Calculated properties

CaBiBS4 [C2/m, No. 12] by PET-OMAD-S (machine-learned potential) -> highest zone-centre vibration of the computed cell 880.1 cm⁻¹
SiGeO4 [P1] by DFT (r2SCAN) -> highest zone-centre vibration of the computed cell 1128 cm⁻¹, energy of mixing from GeO2 and SiO2 in the C2 structure 11.27 meV/atom
Zn2Co2N [P4/mmm, No. 123] by MACE-MPA-0 (machine-learned potential) -> highest zone-centre vibration of the computed cell 523.6 cm⁻¹
In4AlN3Sb2 [Cm] by PET-OMat-S (machine-learned potential) -> highest zone-centre vibration of the computed cell 702.5 cm⁻¹
K4H3Br [Pmmm, No. 47] by vdW-DF3-opt2 -> highest zone-centre vibration of the computed cell 688.9 cm⁻¹
ordered Mg0.5Zn1.5SiO4 [Cm, No. 8] by rigid-ion Morse (force field) -> highest zone-centre vibration of the computed cell 879.7 cm⁻¹
Ba5Sb4 [Cmce] by DFT (r2SCAN) -> highest zone-centre vibration of the computed cell 156.8 cm⁻¹
KZnHgGaSe4 [I-4, No. 82] by DFT-PBEsol -> highest zone-centre vibration of the computed cell 227.9 cm⁻¹
ZnPbSn2S2Se2 [P2/m, No. 10] by DFT (r2SCAN) -> highest zone-centre vibration of the computed cell 251.3 cm⁻¹
ordered K0.75Rb0.25F2 [Immm, No. 71] by DFT (r2SCAN) -> highest zone-centre vibration of the computed cell 427.7 cm⁻¹
Si6Ge5C [P31m, No. 157] by DFT-PBEsol -> highest zone-centre vibration of the computed cell 678.5 cm⁻¹, energy of mixing from SiC and SiGe in the P63mc structure 103.4 meV/atom
ordered Ba2Sn0.5Si0.5O4 [Pm, No. 6] by hybrid DFT (HSE06) -> highest zone-centre vibration of the computed cell 881.6 cm⁻¹
ordered Sn0.625Si0.375 [Cm, No. 8] by DFT (r2SCAN) -> highest zone-centre vibration of the computed cell 347.7 cm⁻¹
CuAgZnSiSTe3 [P1, No. 1] by hybrid DFT (HSE06) -> highest zone-centre vibration of the computed cell 445.1 cm⁻¹, energy of mixing from Cu2ZnSiSTe3 and Ag2ZnSiSTe3 in the Cm structure 5.548 meV/atom
CoGa2Se4 [I-42m, No. 121], -1.5% isotropic strain within the (001) plane by hybrid DFT (HSE06) -> highest zone-centre vibration of the computed cell 302.1 cm⁻¹, largest spin moment on one atom 2.582 μB, energy relative to the unstrained cell 2.811 meV/atom, mean in-plane stress, positive in tension -1.293 GPa
PbHgS2 [C2/m, No. 12] by r2SCAN+rVV10 -> highest zone-centre vibration of the computed cell 244.5 cm⁻¹